hydroxylated α-cristobalite SiO2(101) (single silanols, 4.9 OH/nm²), band of the bend of OH bonded to La and Si (one mode per cell) at the reacting site after the step La-O-H* + Hf(NMe2)4 → La-O-Hf(NMe2)3* + HNMe2 (earlier: LaCp3 binds at O-H and loses Cp as CpH, then H2O replaces the grafted group's Cp with OH, releasing CpH (twice)), cell covering 1.6 square nanometres | rev-vdW-DF2 (remark: such values missed their lab check in r2SCAN+rVV10; other bonds also changed, which the equation doesn't show; the product may have lower forms) | harmonic wavenumber: 995 cm-1
self-supporting (011)-cut sheet of orthorhombic HfO2 (polar space group Pmn2_1, No. 31) made up of 5 layers of cations, indexed on a 3.4 × 5.1 × 3.8 Å cell, 1 HF adsorbed on each face per 43 Å² cell, faces labelled by the as-cut polarization | r²SCAN+rVV10 (remark: not checked against measurements; the film left that phase as it relaxed, and what it became depends on the search) | change from the bulk in the spacing between cation layers 1 and 2 (counted from the polarization's positive face): 3.2 % | change from the bulk in the spacing between cation layers 2 and 3 (counted from the polarization's positive face): 3.5 % | change from the bulk in the spacing between cation layers 3 and 4 (counted from the polarization's positive face): 3.7 % | change from the bulk in the spacing between cation layers 4 and 5 (counted from the polarization's positive face): 3.5 %